Computed values

PBE gives MgGeO3 [C2/m] (+1.5% uniaxial strain along [100], other dimensions held) a mean nearest-neighbour (NN) spacing of 1.823 angstrom, a shortest Ge nearest-neighbour distance of 1.735 angstrom and a maximum first-shell bond length around germanium of 1.843 angstrom.
PBEsol predicts that ZrSi$_{5}$N$_{8}$ [I$\bar{4}$, tetragonal] (lattice parameters set to GeSi$_{5}$N$_{8}$ values) has a mean nearest-neighbour (NN) spacing of 1.728 angstrom and an avg. NN distance at the Zr site (4 neighbors) of 1.961 angstrom.
PBEsol gives Al$_{2}$GaNAs$_{2}$ [P3m1, trigonal] (lattice parameters set to Al$_{2}$GaNP$_{2}$ values) a mean nearest-neighbour (NN) spacing of 2.133 angstrom and an avg. NN distance at the As site (4 neighbors) of 2.329 angstrom.
PBE predicts that HfNb$_{4}$N$_{5}$ [I4/m, tetragonal] (under +3% shear between [001] and [100]) has a mean nearest-neighbour (NN) spacing of 2.184 angstrom, a shortest N nearest-neighbour distance of 2.182 angstrom and a maximum first-shell bond length around nitrogen of 2.355 angstrom.
r2SCAN+D3(BJ) gives TaWSSe3 [Pm] (+3% uniaxial strain along [100], other dimensions held) a mean nearest-neighbour (NN) spacing of 2.505 angstrom, a shortest W nearest-neighbour distance of 2.433 angstrom and a maximum first-shell bond length around tungsten of 2.586 angstrom.
PBEsol gives SrHfBi$_{2}$Sb$_{2}$ [Aem2, orthorhombic] (+3% biaxial strain in (100), no Poisson relaxation) a mean nearest-neighbour (NN) spacing of 3.086 angstrom, a shortest Sr nearest-neighbour distance of 3.423 angstrom and a maximum first-shell bond length around strontium of 3.646 angstrom.
PBE predicts that Pb$_{2}$GaNbO$_{6}$ [P4/mmm, tetragonal] (lattice parameters set to Pb$_{2}$InNbO$_{6}$ values) has a mean nearest-neighbour (NN) spacing of 2.186 angstrom and an avg. NN distance at the Ga site (6 neighbors) of 2.096 angstrom.
PBEsol predicts that Mn$_{2}$IrCo [C2/m, monoclinic] (at 7.5 GPa) (remark: not the ground state; doubtful) has a mean nearest-neighbour (NN) spacing of 2.428 angstrom.